According to HSE06, Pt at the Ga position in SC16 GaAs (1 out of 32) (remark: doubtful: a missing or small moment may come from starting with too little spin, or none) has a calculated gap between filled and empty levels of 0.000 eV. At the r2SCAN level, a neutral Sb vacancy defect in ordered InP0.75Sb0.25 in No. 160 (supercell size: 32 atoms) shows a mean outward shift of the defect site's first shell of neighbours of -0.233 Å and a largest shift of a host atom of 0.477 Å. According to PBEsol+DMFT, Co4Er4B3C in No. 69 has a largest lasting moment of a d shell in the paramagnet of 0.767 μB, a largest instantaneous moment of a d shell of 1.541 μB and a mass enhancement of the quasiparticles of 2.594. At the r2SCAN level, the (100) surface of CdHg3ZnTe5 in Imm2 (4.5 Å film) shows an electron affinity of 3.56 eV. At the r2SCAN level, the neutral Li interstitial in Al2BaS2Se2 in No. 66 (42-atom cell, chemical potentials of the pure elements) shows a formation energy of 0.85 eV. According to LDA, an atomically thin sheet of SnMnSe4 in No. 10 (3 ML) has a work function of 5.85 eV. At the PBEsol level, Si at the Ga position (next to 3 As and 1 P) in Ga3In5PAs7 in No. 25 (1 out of 6) (remark: doubtful) shows a substitution energy of 1.01 eV. At the PBEsol level, InAgS2O8 in No. 12 shows an elastic Debye temperature of 300.8 K. At the PBEsol level, Al2Co3Mg in No. 123 shows a calculated band gap of 0.00 eV. According to PBEsol, Al6IrCuCo6Ag2 in No. 107 has a formation energy of -0.07 eV/atom. At the PBEsol level, a (100)-oriented slab of Nb2Se (≈14 Å thick, Nb → Ta substitution at the outermost Nb sites) shows a density of states within about 0.2 eV of the Fermi level of 0.511 states/eV per atom. At the PET-OMAD-S (machine-learned potential) level, a neutral Ta vacancy in α-CTa2 in P-3m1 (27-atom cell, Ta-rich) shows a formation energy of 4.66 eV. According to r²SCAN+D3(BJ), ordered CdSe0.5Te0.5 in No. 25 has a calculated widest gap near the Fermi level of 0.973 eV and a calculated gap between filled and empty levels of 0.973 eV. According to PET-OMat-S (machine-learned potential), a neutral Fe-on-Ta antisite defect in FeTaB4 in No. 191 (24-atom cell, chemical potentials of the pure elements) has a formation energy of 2.44 eV. At the HSE06 level, a neutral In vacancy defect (13-fold site) in AlIn2 in No. 70 (In-rich environment, 36 atoms per supercell) (remark: doubtful: it includes the strain energy of another functional's geometry) shows a formation energy of 0.50 eV. According to PBEsol, a CV2(110) slab in No. 60 (3.5 Å thick layer) has a surface energy of 3.06 J/m2.